Calculated properties

compound, symmetry, case, theory, remark, result
TaTi2Si3C6, P3m1, -, DFT-PBE, "doubtful: the average over energy may be far from the value at the Fermi level itself, and can even change the other way", D(E) averaged from about 0.4 eV below to about 0.4 eV above EF 0.179 states/eV per atom
2H-WSe2, -, "neutral Se interstitial (Se(i)), (0001) biaxial strain ε = +0.5%, 24-atom cell, W-rich limit", PET-OMat-S (machine-learned potential), doubtful: it includes the strain energy of another functional's geometry, formation energy 4.7 eV
Al5P4As, R3m, -, DFT-PBE, -, lattice parameter a 3.929 Å; c-axis lattice parameter 48.10 Å
W2MoGe2Si4, Fmm2, -, DFT (LDA), -, D(E) averaged from about 0.4 eV below to about 0.4 eV above EF 0.168 states/eV per atom
InBP2, "R3m, rhombohedral", "(11-20) slab, slab thickness = 7.3 Å", r2SCAN+SOC, -, ionization potential 5.2 eV
CuBi, "P63/mmc, hexagonal", "(10-10) slab, slab thickness = 3.8 Å", PBE+D3(BJ), doubtful: it includes the strain energy of another functional's geometry, specific surface energy 0.8 J/m2
vacancy-ordered double perovskite Cs2SnI6, -, "neutral I vacancy (V(I)), 36-atom supercell", DFT-r2SCAN, -, computed widest DOS gap near the Fermi level EF 1.921 eV; computed occupied-unoccupied gap 0.000 eV
ZrScN2, "P4/mmm, tetragonal", -, PW91, -, D(E) averaged from about 0.4 eV below to about 0.4 eV above EF 0.221 states/eV per atom
ZrSi2-type HfSi2, -, "(110) slab, slab thickness = 3.6 Å", DFT-PBE, -, specific surface energy 1.9 J/m2
alpha-PbF2, "Pnma, orthorhombic", "Au on the Pb site (Au(Pb)), 1 of 8 replaced", DFT-PBE, -, substitution energy 5.1 eV
PtNiGeSi, "Pmn21, orthorhombic", "(100) slab, slab thickness = 3.5 Å", PW91, -, E_vac − EF 4.9 eV
ordered In0.5Ga0.5S, "P-6m2, hexagonal", "neutral antisite Ga on the In sublattice (Ga(In)), 32-atom supercell, elemental reference states", PBE+D3(BJ), -, formation energy -0.3 eV